Formula & Symmetry & Method & Result \\
\hline
9R-NiCsF₃ & - & r²SCAN+U & ab-plane hole mass 34 m_e \\
Sr2Pd3AgAs4 & P-4m2 & r2SCAN meta-GGA & imaginary dielectric function ε_2 (interband only) at 3 eV 4.9; imaginary dielectric function ε_2 (interband only) at 5 eV 6.7 \\
ThB₂C & R3̄m, #166 & r2SCAN meta-GGA & CIELAB lightness L* 75; a* coordinate in CIELAB color space -2; b* (CIELAB color) 3; CIE 1976 a,b chroma 3 \\
K4GeO4 & P21/c & r2SCAN meta-GGA & 2p orbital population per O atom (occupied states) 5.2; occupied O 2p band centre relative to the VBM -1.06 eV \\